Calculated properties

Crystal; Space group; Case; Functional; Result; observed
Li3N; P6/mmm; -1.2% biaxial strain in the (0001) plane; DFT-PBEsol; "lowest optical phonon at the zone centre (negative if imaginary) -117.0 cm⁻¹; mean electronic relative permittivity 5.986; long-wavelength refractive index (mean over directions) 2.447"; unstrained Li3N (P6/mmm): refractive index 2.12 (at 589 nm, only one index listed)
intermetallic Rh8AgAu; P2/m; -; DFT-PBEsol; lowest optical phonon at the zone centre (negative if imaginary) 64.71 cm⁻¹; -
hafnium tantalum carbide (HfTa3C4); C2/m; -; MACE-MPA-0 (machine-learned potential); lowest optical phonon at the zone centre (negative if imaginary) 98.98 cm⁻¹; -
PbNb2S6; P-31m; -; DFT-PBEsol; lowest optical phonon at the zone centre (negative if imaginary) -108.7 cm⁻¹; -
magnesium lanthanum aluminum oxide (MgLaAlO4); Aem2; -; MACE-MPA-0 (machine-learned potential); lowest optical phonon at the zone centre (negative if imaginary) -90.76 cm⁻¹; -
ScYCSe; P63mc; -; DFT-PBEsol; lowest optical phonon at the zone centre (negative if imaginary) 83.42 cm⁻¹; -
intermetallic Fe5RuPd4; Cmmm; -; MACE-MPA-0 (machine-learned potential); lowest optical phonon at the zone centre (negative if imaginary) 88.18 cm⁻¹; -
silver aluminum tin telluride (AgAlSnTe4); I-4; -; MACE-MPA-0 (machine-learned potential); lowest optical phonon at the zone centre (negative if imaginary) 39.65 cm⁻¹; -